| crystal | space group | functional | width of the energy range where the principal components of Re ε differ in sign [eV] | ⟨ε2^inter⟩ (800–2500 nm) |
|---|---|---|---|---|
| GaAu₃La₄ | Pmm2, orthorhombic | DFT-r2SCAN | 0.00 | 39 |
| LaPd3Zn2 | P6/mmm | DFT-r2SCAN | 0.00 | 37 |
| InPdY | Pnma, orthorhombic | DFT-r2SCAN | 0.00 | 37 |
| PdCuSb2 | P-3m1 | DFT-r2SCAN | 0.00 | 52 |
| Ir₄Sr₃Si₄ | Immm, orthorhombic | DFT-r2SCAN | 0.00 | 33 |
| AlNi₂La₂ | P4/mbm, tetragonal | DFT-r2SCAN | 0.00 | 43 |
| Y2PdS | Cmcm | DFT-r2SCAN | 0.00 | 21 |
| Y2CuAu | P21/m | DFT-r2SCAN | 0.00 | 43 |
| Sr4Sn5Si2 | P2/m | DFT-r2SCAN | 0.00 | 30 |
| Y₃LaCa₄Se₈ | R3̄m, rhombohedral | r2SCAN+rVV10 | 0.00 | 3.0 |
| InAg₂Mg₆ | Immm, orthorhombic | DFT-r2SCAN | 0.00 | 78 |
| Ga₄Pt₃Ca₂Ge | P4̄m2, tetragonal | DFT-r2SCAN | 0.00 | 40 |
| beta-NiLaSb₃ | - | DFT-r2SCAN | 0.09 | 36 |
| Ga₄Ag₅ | Immm, orthorhombic | DFT-r2SCAN | 0.00 | 65 |
| Zn₂Cu₃ | C2/m, monoclinic | DFT-r2SCAN | 0.00 | 16 |
| NiCoCa | Imma, orthorhombic | DFT-r2SCAN | 0.00 | 36 |
| Co₂CaSi₂ | I4/mmm, tetragonal | DFT-r2SCAN | 0.00 | 26 |
| IrSc₂Si | Amm2, orthorhombic | DFT-r2SCAN | 0.00 | 40 |
| BiPt₇Sb₂ | I4/mmm, tetragonal | DFT-r2SCAN | 0.00 | 59 |
| MgSc | P4/nmm, tetragonal | DFT-r2SCAN | 0.00 | 36 |
| Pd₂NiMg₄ | R3̄m, rhombohedral | DFT-r2SCAN | 0.00 | 34 |
| InZnSr | C2/m, monoclinic | DFT-r2SCAN | 0.00 | 27 |
| Bi₄PtIr | P2/m, monoclinic | r2SCAN+rVV10 | 0.00 | 29 |
| GaZn₂Mg₂Ca₅ | P4/mbm, tetragonal | DFT-r2SCAN | 0.00 | 31 |